DFT results

With r2SCAN, we obtain for tetragonal Sr₂ZrSnO₆ in I4/m ((001)-plane biaxial strain: +2.25%) a half-trace of the in-plane stress tensor (compression negative) of 6.181 GPa.

Calculations on lead-tin yellow type I (Pb₂SnO₄) in P4₂/mbc ((100) plane strained biaxially by +2.4%, remaining dimensions unchanged) with PBE yield a half-trace of the in-plane stress tensor (compression negative) of 2.513 GPa.

With PBE, we obtain for BaPb2Sn3O9 in P4/mmm (+3% biaxial strain in the (001) plane) a half-trace of the in-plane stress tensor (compression negative) of 7.298 GPa.

Calculations on HgSiN2 in P3m1 (-2.4% biaxial strain in the (11-20) plane) with PBE yield a half-trace of the in-plane stress tensor (compression negative) of -6.424 GPa.

With rigid-ion Morse (force field), we obtain for tetragonal ordered Ge₀.₅Si₀.₅O₂ in I4̄ ((110)-plane biaxial strain: +1.2%) (remark: doubtful) a half-trace of the in-plane stress tensor (compression negative) of 1.250 GPa.

With PBE, we obtain for β-Ge3N4 in P63/m (-1% biaxial strain in the (0001) plane) a half-trace of the in-plane stress tensor (compression negative) of -3.958 GPa.

With rev-vdW-DF2, we obtain for monoclinic SnGe₃Se₃Te in Pm ((001)-plane biaxial strain: -3%) a half-trace of the in-plane stress tensor (compression negative) of -1.876 GPa.

With PBE, we obtain for trigonal ordered Ge₀.₉₃₇₅Si₀.₀₆₂₅ in P3m1 ((0001) plane strained biaxially by +2.4%, remaining dimensions unchanged) a half-trace of the in-plane stress tensor (compression negative) of 3.356 GPa.

Calculations on monoclinic HfO₂ in P2₁/c ((001) plane strained biaxially by +2.4%, remaining dimensions unchanged) with PBEsol yield a half-trace of the in-plane stress tensor (compression negative) of 12.05 GPa.

Calculations on tetragonal NbZr₃O₈ in P4̄m2 ((001)-plane biaxial strain: -2%) with PBEsol yield a half-trace of the in-plane stress tensor (compression negative) of -12.33 GPa.

Calculations on trigonal Zn₄Ta₂O₉ in P3̄c1 ((101̄0) plane strained biaxially by +3%, remaining dimensions unchanged) with LDA yield a half-trace of the in-plane stress tensor (compression negative) of 10.65 GPa.

With LDA, we obtain for monoclinic SnPbSeTe in P2₁/m ((100)-plane biaxial strain: +1.2%) a half-trace of the in-plane stress tensor (compression negative) of 1.129 GPa.

With rev-vdW-DF2, we obtain for WMoTe4 in P-6m2 (-2.4% biaxial strain in the (0001) plane, other dimensions held) a half-trace of the in-plane stress tensor (compression negative) of -4.224 GPa.

Calculations on cubic TaCo₂ in Fd3̄m ((111)-plane biaxial strain: -0.5%) with PBEsol (remark: doubtful) yield a half-trace of the in-plane stress tensor (compression negative) of -2.830 GPa.

With PBEsol, we obtain for hexagonal TiSiO₄ in P6₃mc ((0001) plane strained biaxially by +1%, remaining dimensions unchanged) a half-trace of the in-plane stress tensor (compression negative) of 2.468 GPa.

Calculations on tetragonal CuInGeSe₄ in I4̄ ((001)-plane biaxial strain: +2%) with PBEsol (remark: doubtful) yield a half-trace of the in-plane stress tensor (compression negative) of 0.732 GPa.